DFT results

Q: What does DFT (r2SCAN) give for SnPb5Ge6 (P-4m2)?
A: The average volume per atom is 31.6 Å3/atom.

Q: What does DFT (PBEsol) give for the copper tin oxide CuSnO3 (R-3) (remark: not the ground state; doubtful: it includes the strain energy of another functional's geometry)?
A: The enthalpy of formation is -1.17 eV per atom.

Task: estimate the PET-OMAD-S (machine-learned potential) result for the gallium aluminum antimonide GaAl5Sb6 (Pm).
Answer: average volume per atom 29.0 Å3/atom

Q: What does DFT (PBE) give for Ir3Ni3GeSi2 (P-6) (-2.25% biaxial strain in the (0001) plane)?
A: The density of states within about 0.2 eV of the Fermi energy is 0.550 states/eV per atom, the E_strain is 10.67 meV per atom and the direction-averaged in-plane stress σip (positive for tension) is -6.093 GPa.